Calculated properties

* Ca3NSb (space group Pm-3m), -2% biaxial strain in the (111) plane: GGA-PBEsol (remark: doubtful: the gap is so narrow that the bands may be inverted) average electron effective mass 0.11 m_0
* LiBGeSe4 (space group I-4): WC average electron effective mass 0.65 m_0
* elpasolite Cs$_{2}$AgBiCl$_{6}$: DFT-LDA average electron effective mass 0.36 m_0
* rock-salt RbH (space group Fm-3m): GGA-PBEsol average electron effective mass 0.46 m_0
* sinoite (Si$_{2}$N$_{2}$O), at 12 gigapascals: r²SCAN average electron effective mass 0.45 m_0
* LiBePS$_{4}$ (space group I$\bar{4}$): rVV10 average electron effective mass 1.28 m_0
* GaAl$_{2}$N$_{3}$ (space group I4/mmm), biaxially strained by -2.25% in the (100) plane, cell otherwise fixed: GGA-PBE average electron effective mass 0.47 m_0
* antifluorite Li$_{2}$Te, -1.2% [111] uniaxial strain: LDA (VWN) average electron effective mass 0.35 m_0
* HT-CoLiO2, -2% biaxial strain in the (10-10) plane: WC average electron effective mass 1.52 m_0
* Rb$_{2}$Te (space group Fm$\bar{3}$m), same cell size and shape as Rb$_{2}$Se: GGA-PBEsol average electron effective mass 0.29 m_0
* hexagonal La$_{2}$O$_{3}$: RPBE (remark: doubtful) average electron effective mass 1.60 m_0
* BPSe$_{4}$ (space group I$\bar{4}$): r²SCAN average electron effective mass 1.09 m_0
* GaBNP (space group P3m1), biaxial ε$_{∥}$ = -3%, (0001) plane: revPBE average electron effective mass 0.24 m_0
* antifluorite Rb$_{2}$S, +2.25% [001] uniaxial strain, lateral dimensions fixed: rSCAN average electron effective mass 0.35 m_0
* NaCl-type LiI, biaxial ε$_{∥}$ = +0.75%, (001) plane: GGA-PBEsol (remark: doubtful) average electron effective mass 0.58 m_0
* α-alane (AlH$_{3}$): GGA-PBEsol average electron effective mass 0.32 m_0